Relaxed structures from a DFT study of these cases:
- an O vacancy with added H near the interface of SiO2 on the polar faces of GaN
- an O vacancy near the interface of SiO2 on the polar faces of GaN

They can include metastable forms and reference structures, such as a clean host or a free molecule. Learned potentials proposed many of the starting structures, and made any amorphous part.

A periodic cell (Ga79H7N75O72Si33, charge +3), relaxed in r2SCAN:
266
Lattice="11.4786 0 0 -0.4415 11.4701 0 0.483 -0.349 25.1699" pbc="T T T"
N 2.285 8.86 0.435
N 8.444 7.218 0.515
N 4.589 11.124 0.579
N 9.374 4.193 0.691
N 6.243 4.897 0.74
N 3.221 5.746 0.694
N 0.109 6.484 0.705
N 5.403 8.035 0.664
N 1.005 3.476 0.84
N 10.695 9.568 0.824
N 7.713 10.37 0.832
N 1.867 0.459 0.863
N 10.311 1.199 0.9
N 7.192 1.938 0.886
N 4.104 2.737 0.963
Ga 8.01 5.441 1.25
Ga 1.874 7.068 1.236
Ga 10.245 7.74 1.231
Ga 4.064 9.365 1.187
Ga 3.71 0.891 1.308
Ga 11.117 4.744 1.342
Ga 4.994 6.223 1.341
Ga 7.187 8.567 1.307
Ga 1.011 10.092 1.317
Ga 6.748 0.126 1.354
Ga 8.972 2.44 1.414
Ga 2.758 4.011 1.411
Ga 0.556 1.715 1.493
Ga 5.877 3.197 1.507
Ga 9.446 10.901 1.475
N 1.899 7.053 3.228
N 10.252 7.783 3.235
N 4.091 9.326 3.203
N 6.754 0.13 3.333
N 3.678 0.897 3.314
N 11.149 4.728 3.313
N 8.064 5.501 3.251
N 4.99 6.267 3.294
N 7.191 8.546 3.271
N 1.019 10.076 3.284
N 0.584 1.686 3.421
N 8.955 2.443 3.379
N 5.874 3.197 3.429
N 2.768 3.985 3.356
N 9.418 10.855 3.41
Ga 1.915 0.386 3.937
Ga 9.379 4.241 3.936
Ga 6.317 5.004 3.942
Ga 3.218 5.78 3.904
Ga 0.124 6.53 3.864
Ga 8.509 7.267 3.904
Ga 5.413 8.06 3.885
Ga 2.35 8.819 3.895
Ga 10.739 9.547 3.918
Ga 7.637 10.325 3.939
Ga 4.545 11.088 3.918
Ga 10.29 1.178 3.999
Ga 7.198 1.907 3.982
Ga 4.088 2.684 3.961
Ga 1.004 3.482 3.973
N 1.905 0.386 5.917
N 7.198 1.917 5.939
N 4.098 2.693 5.933
N 1.012 3.464 5.926
N 9.385 4.235 5.909
N 6.316 5 5.908
N 3.24 5.768 5.864
N 0.142 6.529 5.857
N 8.519 7.276 5.895
N 5.435 8.053 5.884
N 2.359 8.827 5.875
N 10.753 9.564 5.888
N 7.65 10.325 5.921
N 4.558 11.092 5.904
N 10.301 1.165 5.965
Ga 6.765 0.132 6.519
Ga 3.67 0.896 6.507
Ga 0.602 1.674 6.535
Ga 8.962 2.443 6.523
Ga 5.878 3.213 6.514
Ga 2.778 4 6.497
Ga 11.161 4.744 6.479
Ga 8.066 5.5 6.535
Ga 4.993 6.266 6.51
Ga 1.921 7.037 6.464
Ga 10.292 7.796 6.488
Ga 7.199 8.548 6.516
Ga 4.116 9.317 6.518
Ga 1.025 10.077 6.524
Ga 9.43 10.828 6.512
N 11.161 4.734 8.443
N 1.957 7.036 8.413
N 6.782 0.137 8.501
N 3.677 0.896 8.488
N 0.624 1.672 8.546
N 8.965 2.43 8.487
N 5.881 3.216 8.491
N 2.771 4.016 8.454
N 8.057 5.488 8.534
N 5.008 6.253 8.498
N 10.298 7.809 8.47
N 7.215 8.548 8.538
N 4.133 9.316 8.527
N 1.027 10.078 8.527
N 9.453 10.821 8.494
Ga 4.081 2.725 9.013
Ga 0.19 6.53 8.964
Ga 1.943 0.37 9.13
Ga 10.295 1.152 9.051
Ga 7.196 1.933 9.102
Ga 1.027 3.505 9.071
Ga 9.411 4.21 9.076
Ga 3.242 5.769 9.142
Ga 8.561 7.258 9.073
Ga 5.442 8.009 9.091
Ga 2.342 8.785 9.1
Ga 7.69 10.359 9.087
Ga 4.575 11.123 9.078
Ga 6.284 4.977 9.177
Ga 10.758 9.56 9.18
N 4.033 2.752 10.917
N 0.251 6.54 10.851
N 10.318 1.143 11.007
N 9.405 4.206 11.044
N 7.186 1.917 11.077
N 0.983 3.515 11.104
N 3.272 5.769 11.087
N 8.56 7.246 11.139
N 2.38 8.79 11.069
N 7.733 10.354 11.086
N 4.572 11.136 11.105
N 6.257 4.952 11.248
N 5.469 8.023 11.181
N 10.788 9.515 11.237
N 1.961 0.39 11.265
Ga 0.587 1.696 11.396
Ga 7.253 8.577 11.415
Ga 4.125 9.333 11.426
Ga 11.151 4.856 11.548
Ga 3.762 1.028 11.632
Ga 8.98 2.415 11.645
Ga 8.064 5.43 11.632
Ga 10.401 7.647 11.597
Ga 6.811 0.136 11.701
Ga 5.776 3.101 11.655
Ga 2.783 4.009 11.763
Ga 1.927 6.993 11.773
Ga 9.498 10.866 11.797
Ga 1.1 10.014 11.888
Ga 4.935 6.251 11.954
O 10.652 5.986 13.048
O 5.006 2.072 13.181
H 2.776 3.881 13.29
H 1.739 6.871 13.284
O 8.981 2.251 13.438
O 6.316 11.09 13.439
O 8.246 5.396 13.552
O 1.404 9.656 13.637
O 9.677 11.277 13.56
O 4.944 6.413 13.806
H 7.47 5.536 14.129
Si 9.757 5.615 14.322
Si 9.576 1.086 14.383
Si 5.021 2.455 14.754
O 6.173 3.583 14.945
O 3.213 8.066 14.926
Si 6.948 -0.037 14.961
Si 2.256 9.386 14.96
O 10.173 4.31 15.108
Si 4.024 6.667 15.14
O 3.294 10.668 15.087
O 10.716 1.733 15.337
O 2.972 5.418 15.296
O 9.605 6.902 15.266
O 8.337 0.597 15.354
O 3.612 2.825 15.411
O 5.581 1.027 15.51
O 1.066 3.537 15.721
O 5.842 10.283 15.895
Si 10.987 3.192 15.983
Si 2.594 3.999 15.981
O 7.446 5.738 15.971
Si 4.411 11.015 16.167
Si 6.835 4.229 16.297
O 1.385 9.371 16.295
Si 8.538 6.897 16.493
O 4.872 6.762 16.56
O 8.105 8.438 16.71
O 7.953 3.215 16.812
O 10.392 9.827 16.908
O 5.646 4.407 17.358
O 10.421 3.232 17.513
Si 0.398 9.558 17.548
O 2.75 4.095 17.554
Si 8.932 9.568 17.571
O 3.932 11.033 17.653
O 8.003 10.87 17.757
Si 5.311 5.916 17.911
O 9.177 6.363 17.862
Si 8.906 3.107 18.144
O 0.429 8.18 18.402
O 0.875 10.811 18.479
O 6.693 6.366 18.674
O 8.628 1.722 18.899
Si 2.77 4.88 18.962
O 4.107 5.818 18.966
Si 7.979 0.249 19.076
O 6.379 0.283 19.134
O 1.478 5.829 19.12
Si 8.218 5.903 19.111
O 9.283 9.094 19.073
Si 4.817 -0.083 19.207
O 8.452 4.295 19.155
O 4.019 1.279 19.492
Si 0.994 7.287 19.634
Si 1.139 -0.138 20.027
O 2.825 3.708 20.044
O 4 10.073 20.073
O 2.288 8.031 20.248
O 1.581 1.403 20.278
Si 3.025 2.16 20.432
Si 9.399 10.043 20.402
O 8.078 10.977 20.412
O 10.626 11.092 20.396
O 8.663 6.591 20.479
O 11.285 7.044 20.72
Si 2.825 9.377 20.972
O 1.606 10.442 21.018
Si 9.826 7.32 21.354
O 9.568 8.912 21.52
O 3.776 2.252 21.851
O 5.354 0.113 22.274
O 3.213 8.973 22.493
Si 4.784 1.497 22.851
O 9.678 6.726 22.869
O 5.726 8.973 23.359
O 4.942 4.521 23.457
O 11.073 4.558 23.524
O 2.331 5.038 23.538
O 1.11 7.63 23.498
O 9.761 2.217 23.615
O 5.995 2.257 23.62
O 8.361 4.413 23.621
O 6.968 6.572 23.642
O 1.133 1.198 23.727
Ga 5.591 10.717 23.715
O 7.779 -0.241 23.784
O 4.258 6.939 23.788
O 8.318 8.64 23.817
Si 2.255 8.698 23.795
O 9.906 10.66 23.811
Ga 0.758 5.878 23.907
Si 8.518 7.055 23.949
O 1.566 10.181 23.888
O 3.725 0.924 24.006
Si 9.787 3.76 24.03
Ga 6.601 4.026 23.957
Ga 10.861 0.898 24.089
Si 3.779 5.398 24.058
Si 5.727 7.577 24.056
Si 8.439 10.178 24.227
Si 2.287 0.251 24.273
H 7.648 1.561 25.029
H 1.494 3.067 24.986
H 11.131 9.345 24.976
H 4.698 2.424 25.12

A periodic cell (Ga79H7N75O72Si33, charge +3), relaxed in r2SCAN:
266
Lattice="11.4786 0 0 -0.4415 11.4701 0 0.483 -0.349 25.1699" pbc="T T T"
N 2.289 8.855 0.439
N 8.449 7.21 0.505
N 4.593 11.119 0.585
N 9.379 4.187 0.695
N 6.247 4.891 0.744
N 3.225 5.741 0.698
N 0.114 6.479 0.709
N 5.405 8.028 0.666
N 1.009 3.47 0.846
N 10.699 9.563 0.828
N 7.717 10.364 0.836
N 1.871 0.454 0.869
N 10.314 1.193 0.905
N 7.197 1.931 0.891
N 4.108 2.73 0.968
Ga 8.014 5.437 1.249
Ga 1.878 7.063 1.24
Ga 10.247 7.734 1.23
Ga 4.068 9.359 1.191
Ga 3.714 0.885 1.314
Ga 11.121 4.739 1.346
Ga 4.997 6.217 1.345
Ga 7.192 8.559 1.304
Ga 1.015 10.087 1.321
Ga 6.752 0.119 1.36
Ga 8.976 2.435 1.419
Ga 2.762 4.005 1.415
Ga 0.56 1.709 1.498
Ga 5.882 3.191 1.51
Ga 9.45 10.895 1.479
N 1.903 7.046 3.234
N 10.255 7.775 3.236
N 4.096 9.318 3.208
N 6.759 0.121 3.339
N 3.682 0.889 3.321
N 11.153 4.721 3.318
N 8.068 5.493 3.253
N 4.994 6.259 3.299
N 7.195 8.537 3.272
N 1.022 10.068 3.288
N 0.588 1.678 3.426
N 8.959 2.435 3.384
N 5.879 3.188 3.433
N 2.773 3.977 3.36
N 9.421 10.846 3.415
Ga 1.919 0.376 3.941
Ga 9.382 4.234 3.939
Ga 6.322 4.996 3.945
Ga 3.223 5.773 3.908
Ga 0.127 6.524 3.868
Ga 8.513 7.259 3.906
Ga 5.419 8.051 3.889
Ga 2.354 8.812 3.9
Ga 10.742 9.538 3.922
Ga 7.641 10.315 3.944
Ga 4.549 11.079 3.923
Ga 10.294 1.169 4.003
Ga 7.202 1.899 3.987
Ga 4.093 2.676 3.965
Ga 1.009 3.474 3.975
N 1.909 0.375 5.923
N 7.201 1.906 5.945
N 4.103 2.683 5.937
N 1.017 3.454 5.928
N 9.388 4.226 5.913
N 6.32 4.989 5.911
N 3.245 5.759 5.868
N 0.145 6.523 5.861
N 8.522 7.266 5.898
N 5.441 8.042 5.891
N 2.363 8.819 5.88
N 10.756 9.552 5.895
N 7.653 10.312 5.928
N 4.562 11.081 5.909
N 10.305 1.153 5.972
Ga 6.769 0.119 6.524
Ga 3.674 0.885 6.51
Ga 0.607 1.665 6.537
Ga 8.966 2.432 6.524
Ga 5.882 3.204 6.519
Ga 2.783 3.99 6.499
Ga 11.166 4.736 6.478
Ga 8.069 5.492 6.54
Ga 4.998 6.255 6.517
Ga 1.926 7.028 6.467
Ga 10.292 7.785 6.497
Ga 7.204 8.534 6.526
Ga 4.121 9.305 6.525
Ga 1.027 10.066 6.531
Ga 9.433 10.816 6.518
N 11.169 4.727 8.438
N 1.963 7.027 8.415
N 6.786 0.121 8.507
N 3.681 0.883 8.491
N 8.968 2.417 8.49
N 5.886 3.206 8.499
N 2.776 4.005 8.454
N 8.06 5.477 8.538
N 5.016 6.239 8.506
N 10.293 7.797 8.483
N 4.138 9.303 8.533
N 1.026 10.065 8.537
N 9.455 10.808 8.503
N 0.629 1.662 8.55
N 7.223 8.529 8.554
Ga 10.301 1.139 9.045
Ga 4.084 2.713 9.014
Ga 0.195 6.523 8.963
Ga 1.948 0.358 9.134
Ga 7.197 1.918 9.101
Ga 1.032 3.498 9.07
Ga 9.419 4.203 9.064
Ga 3.248 5.758 9.145
Ga 8.563 7.236 9.103
Ga 5.446 7.995 9.104
Ga 2.346 8.774 9.107
Ga 7.692 10.34 9.096
Ga 4.577 11.11 9.083
Ga 6.293 4.965 9.193
Ga 10.757 9.545 9.195
N 0.259 6.54 10.844
N 4.036 2.739 10.917
N 10.325 1.132 11.008
N 9.422 4.193 11.019
N 7.191 1.897 11.083
N 0.989 3.509 11.104
N 3.279 5.756 11.087
N 2.382 8.783 11.078
N 7.732 10.329 11.094
N 4.572 11.123 11.111
N 8.558 7.209 11.205
N 5.471 8.007 11.19
N 1.964 0.381 11.267
N 6.269 4.935 11.272
N 10.779 9.502 11.26
Ga 0.597 1.691 11.392
Ga 7.255 8.552 11.443
Ga 4.13 9.319 11.435
Ga 11.159 4.859 11.534
Ga 3.767 1.019 11.644
Ga 8.993 2.402 11.596
Ga 10.41 7.625 11.645
Ga 6.81 0.113 11.703
Ga 5.774 3.086 11.659
Ga 8.078 5.385 11.695
Ga 2.789 4 11.766
Ga 1.935 6.98 11.772
Ga 9.488 10.858 11.8
Ga 1.098 10.005 11.889
Ga 4.937 6.236 11.974
O 10.667 6.038 13.038
O 4.995 2.05 13.177
H 2.782 3.864 13.292
H 1.736 6.863 13.281
O 8.956 2.398 13.438
O 6.322 11.081 13.446
O 10.021 -0.088 13.542
O 8.402 4.944 13.584
O 1.354 9.666 13.648
H 8.469 3.933 13.672
O 4.863 6.428 13.804
Si 9.786 5.605 14.313
Si 9.516 1.181 14.388
Si 5.02 2.457 14.747
O 6.172 3.581 14.904
O 3.143 8.059 14.933
Si 6.92 -0.019 14.967
Si 2.226 9.399 14.958
Si 3.966 6.668 15.145
O 9.471 6.945 15.126
O 3.297 10.659 15.051
O 10.345 4.425 15.196
O 8.268 0.714 15.342
O 10.667 1.796 15.332
O 2.928 5.406 15.31
O 3.629 2.826 15.426
O 5.558 1.027 15.505
O 1.118 3.433 15.796
O 7.351 5.837 15.94
O 5.831 10.298 15.909
Si 11.026 3.209 16.039
Si 2.616 3.984 16.019
Si 6.818 4.317 16.221
Si 4.386 11.015 16.158
O 1.385 9.434 16.308
Si 8.461 6.957 16.41
O 4.798 6.788 16.57
O 7.993 3.347 16.728
O 8.09 8.512 16.655
O 10.393 9.859 16.893
O 5.637 4.438 17.309
O 10.424 3.229 17.549
Si 8.926 9.611 17.54
O 2.785 4.103 17.587
Si 0.389 9.588 17.555
O 3.877 11.043 17.634
O 8.013 10.928 17.715
O 9.14 6.425 17.771
Si 5.293 5.934 17.896
Si 8.875 3.169 18.102
O 0.424 8.197 18.386
O 0.855 10.831 18.503
O 6.672 6.412 18.644
O 8.528 1.788 18.839
Si 7.948 0.291 19.029
Si 2.778 4.898 18.988
O 4.123 5.821 18.991
Si 8.208 5.965 19.044
O 9.266 9.142 19.047
O 6.349 0.273 19.08
O 8.443 4.359 19.113
O 1.482 5.849 19.123
Si 4.784 -0.066 19.182
O 4.004 1.306 19.478
Si 0.988 7.309 19.625
Si 1.122 -0.12 20.051
O 2.808 3.729 20.076
O 3.972 10.103 20.068
O 2.282 8.054 20.238
O 1.577 1.416 20.301
Si 3.02 2.176 20.44
O 8.662 6.643 20.414
Si 9.371 10.084 20.383
O 8.06 11.036 20.37
O 10.606 11.123 20.414
O 11.275 7.089 20.71
Si 2.81 9.395 20.974
O 1.584 10.45 21.039
Si 9.805 7.355 21.323
O 9.523 8.945 21.498
O 3.788 2.251 21.851
O 5.359 0.11 22.279
O 3.211 8.977 22.489
O 9.653 6.735 22.828
Si 4.79 1.493 22.855
O 5.721 8.97 23.365
O 4.944 4.518 23.462
O 11.065 4.571 23.526
O 2.333 5.029 23.544
O 1.115 7.627 23.501
O 9.769 2.217 23.616
O 5.999 2.254 23.627
O 8.363 4.415 23.629
O 6.963 6.568 23.639
O 1.135 1.194 23.734
Ga 5.595 10.714 23.721
O 7.783 -0.245 23.788
O 4.253 6.936 23.791
O 8.314 8.636 23.822
Si 2.26 8.695 23.797
O 9.911 10.655 23.818
Ga 0.764 5.876 23.91
Si 8.516 7.049 23.936
O 1.569 10.176 23.897
O 3.727 0.922 24.009
Si 9.79 3.76 24.034
Ga 6.603 4.023 23.96
Ga 10.863 0.894 24.093
Si 3.78 5.393 24.062
Si 5.724 7.573 24.058
Si 8.443 10.173 24.231
Si 2.291 0.247 24.279
H 7.652 1.554 25.034
H 1.499 3.06 24.991
H 11.135 9.342 24.98
H 4.703 2.416 25.125

A periodic cell (Ga79H7N75O72Si33, charge +1), relaxed in r2SCAN:
266
Lattice="11.4786 0 0 -0.4415 11.4701 0 0.483 -0.349 25.1699" pbc="T T T"
N 2.304 8.864 0.436
N 8.457 7.22 0.521
N 4.593 11.133 0.612
N 9.379 4.2 0.708
N 6.247 4.898 0.749
N 3.22 5.75 0.725
N 0.115 6.5 0.723
N 5.41 8.028 0.695
N 1.891 0.481 0.843
N 10.71 9.583 0.829
N 10.312 1.205 0.913
N 7.195 1.943 0.905
N 1.008 3.487 0.854
N 7.72 10.371 0.851
N 4.11 2.74 0.971
Ga 4.071 9.365 1.22
Ga 8.011 5.449 1.272
Ga 1.879 7.081 1.268
Ga 10.252 7.755 1.258
Ga 7.196 8.566 1.332
Ga 1.031 10.108 1.314
Ga 6.758 0.131 1.391
Ga 3.718 0.901 1.355
Ga 8.976 2.45 1.442
Ga 2.761 4.013 1.44
Ga 11.12 4.758 1.366
Ga 4.996 6.219 1.376
Ga 0.564 1.721 1.499
Ga 5.878 3.205 1.53
Ga 9.454 10.906 1.499
N 4.09 9.336 3.227
N 3.677 0.908 3.339
N 11.143 4.743 3.328
N 8.056 5.515 3.265
N 4.984 6.274 3.321
N 1.895 7.065 3.256
N 10.248 7.794 3.252
N 7.187 8.555 3.289
N 1.02 10.089 3.283
N 6.75 0.139 3.356
N 0.582 1.697 3.424
N 8.949 2.457 3.399
N 5.866 3.211 3.448
N 2.764 3.996 3.376
N 9.415 10.863 3.426
Ga 3.214 5.79 3.95
Ga 0.116 6.542 3.907
Ga 8.504 7.279 3.941
Ga 5.411 8.068 3.925
Ga 2.346 8.834 3.93
Ga 10.741 9.557 3.948
Ga 1.909 0.395 3.963
Ga 10.287 1.188 4.024
Ga 7.189 1.919 4.014
Ga 4.08 2.699 4.003
Ga 0.996 3.494 3.998
Ga 9.372 4.262 3.967
Ga 6.314 5.018 3.986
Ga 7.634 10.333 3.976
Ga 4.542 11.096 3.963
N 1.894 0.397 5.923
N 0.995 3.481 5.935
N 9.368 4.268 5.925
N 6.306 5.025 5.941
N 3.229 5.781 5.903
N 0.123 6.54 5.888
N 8.503 7.294 5.911
N 5.426 8.067 5.905
N 2.35 8.843 5.899
N 10.744 9.571 5.91
N 7.635 10.339 5.94
N 4.545 11.104 5.937
N 10.285 1.18 5.978
N 7.173 1.933 5.958
N 4.075 2.711 5.959
Ga 3.65 0.91 6.55
Ga 8.941 2.474 6.534
Ga 11.145 4.75 6.535
Ga 1.903 7.053 6.506
Ga 10.265 7.805 6.545
Ga 9.415 10.837 6.546
Ga 6.757 0.144 6.57
Ga 0.595 1.69 6.561
Ga 5.855 3.238 6.551
Ga 2.749 4.014 6.554
Ga 8.054 5.532 6.606
Ga 4.982 6.292 6.578
Ga 7.187 8.561 6.574
Ga 4.112 9.322 6.573
Ga 1.015 10.095 6.567
N 1.925 7.055 8.44
N 6.768 0.153 8.546
N 3.643 0.916 8.513
N 0.608 1.685 8.527
N 8.927 2.477 8.467
N 5.842 3.253 8.506
N 2.721 4.027 8.503
N 11.14 4.73 8.487
N 10.251 7.81 8.511
N 9.435 10.828 8.509
N 8.036 5.536 8.587
N 4.989 6.296 8.554
N 7.197 8.571 8.551
N 4.128 9.322 8.562
N 1.016 10.102 8.55
Ga 10.27 1.196 9.01
Ga 0.155 6.535 9.007
Ga 7.17 1.982 9.103
Ga 4.05 2.746 9.056
Ga 9.374 4.24 9.143
Ga 2.329 8.803 9.137
Ga 4.539 11.139 9.103
Ga 1.902 0.405 9.21
Ga 0.98 3.478 9.181
Ga 6.265 5.008 9.244
Ga 3.214 5.788 9.183
Ga 8.502 7.313 9.241
Ga 5.47 8.043 9.23
Ga 10.75 9.554 9.199
Ga 7.681 10.342 9.166
N 10.241 1.215 10.895
N 3.992 2.772 10.95
N 0.216 6.537 10.877
N 7.131 1.997 11.065
N 9.353 4.222 11.093
N 3.228 5.779 11.114
N 2.361 8.807 11.091
N 7.742 10.389 11.14
N 4.538 11.156 11.115
N 0.911 3.45 11.216
N 10.79 9.502 11.244
N 1.928 0.41 11.282
N 6.215 4.981 11.267
N 8.484 7.325 11.259
N 5.499 8.079 11.278
Ga 6.804 0.194 11.545
Ga 4.112 9.339 11.465
Ga 11.11 4.855 11.613
Ga 9.558 10.933 11.648
Ga 3.732 1.054 11.695
Ga 0.452 1.599 11.688
Ga 8.927 2.429 11.68
Ga 5.72 3.151 11.705
Ga 10.347 7.614 11.674
Ga 2.724 4.014 11.799
Ga 8.014 5.476 11.791
Ga 1.888 7.008 11.793
Ga 1.088 10.04 11.919
Ga 4.91 6.288 11.975
Ga 7.253 8.689 12.073
O 10.642 6.023 13.078
O 10.996 0.322 13.171
O 4.938 2.02 13.204
H 2.78 3.898 13.322
H 1.683 6.925 13.302
O 6.737 -0.108 13.398
O 8.867 1.859 13.421
O 8.18 5.293 13.583
O 1.443 9.721 13.663
O 4.809 6.406 13.807
H 6.392 0.618 13.953
Si 9.831 0.846 14.225
Si 9.619 5.528 14.249
Si 7.137 10.15 14.278
O 8.541 10.942 14.623
Si 4.953 2.406 14.808
O 6.036 3.619 14.9
O 10.144 4.163 14.916
Si 2.347 9.44 14.949
O 3.552 10.559 14.926
O 3.092 8.006 14.976
Si 3.914 6.621 15.139
O 2.845 5.384 15.291
O 9.642 6.755 15.31
O 3.511 2.799 15.391
O 10.519 1.598 15.475
O 6.094 10.104 15.535
O 5.536 1.079 15.568
O 0.978 3.396 15.652
Si 10.881 3.129 15.915
Si 2.478 3.944 15.933
Si 4.755 10.976 15.927
O 7.366 5.808 16.055
Si 6.77 4.285 16.192
O 1.509 9.593 16.305
Si 8.529 6.893 16.463
O 4.772 6.731 16.551
O 8.184 8.485 16.598
O 7.898 3.252 16.696
O 10.465 9.869 16.847
O 5.616 4.396 17.328
O 10.349 3.316 17.448
O 4.309 10.774 17.45
O 2.581 4.077 17.512
Si 0.46 9.589 17.51
Si 8.986 9.622 17.473
O 8.029 10.922 17.645
Si 5.251 5.889 17.881
O 9.105 6.463 17.903
Si 8.823 3.165 18.039
O 0.491 8.157 18.288
O 0.88 10.789 18.527
O 6.586 6.387 18.706
O 8.591 1.771 18.798
Si 2.705 4.834 18.92
O 4.032 5.775 18.924
Si 4.862 -0.187 19.003
Si 7.982 0.287 18.976
O 9.33 9.165 18.99
O 6.392 0.299 19.145
O 8.354 4.325 19.076
Si 8.122 5.934 19.088
O 3.939 1.131 19.212
O 1.421 5.783 19.176
Si 0.969 7.285 19.578
O 2.855 3.623 19.953
O 3.999 10.036 19.969
Si 1.167 -0.168 20.067
O 2.263 8.019 20.205
O 1.628 1.365 20.301
Si 3.106 2.065 20.269
Si 9.4 10.071 20.348
O 8.114 11.041 20.314
O 8.589 6.572 20.483
O 10.661 11.07 20.468
O 11.217 7.127 20.641
Si 2.856 9.347 20.92
O 1.651 10.418 21.043
Si 9.76 7.338 21.308
O 9.446 8.922 21.464
O 3.992 2.16 21.612
O 5.338 0.021 22.339
O 3.246 8.903 22.437
Si 4.841 1.474 22.789
O 9.668 6.751 22.837
O 5.727 8.964 23.414
O 6.062 2.238 23.545
O 4.915 4.463 23.517
O 11.067 4.594 23.546
O 1.122 7.659 23.509
O 9.777 2.233 23.626
O 8.366 4.422 23.638
O 2.326 5.05 23.566
O 1.118 1.189 23.726
O 6.976 6.567 23.66
O 7.792 -0.242 23.805
O 4.28 6.911 23.805
O 8.323 8.64 23.836
Si 2.302 8.703 23.767
Ga 5.605 10.704 23.788
O 9.916 10.655 23.825
O 3.695 1.075 23.935
Ga 0.762 5.908 23.93
O 1.684 10.213 23.858
Ga 6.606 4.004 23.964
Si 8.53 7.054 23.951
Ga 10.855 0.898 24.106
Si 9.794 3.774 24.051
Si 3.777 5.385 24.096
Si 5.738 7.563 24.093
Si 8.449 10.175 24.247
Si 2.322 0.294 24.25
H 7.651 1.562 25.048
H 1.501 3.089 24.999
H 11.134 9.352 24.982
H 4.664 2.413 25.124
